At the r²SCAN level, Sr<sub>2</sub>CuCl<sub>4</sub>I<sub>2</sub> (I4/mmm) (at 1.5 GPa) shows an average nearest-neighbor distance of 2.576 Å.

At the CHGNet 0.3.0 (machine-learned potential) level, CaH<sub>2</sub>GeO<sub>4</sub> (I-42d) (at 6 GPa) shows an atomic volume of 10 Å^3/atom.

At the PBE+D3 level, ordered Cd<sub>0.5</sub>Zn<sub>0.5</sub>S (P-4m2) shows a m<sub>h</sub>* (harmonic average over directions) of 0.320 m0.

At the LDA level, a 2D sheet of hafnium diselenide (remark: without LO-TO splitting) shows a top zone-centre optical mode of 228 cm⁻¹.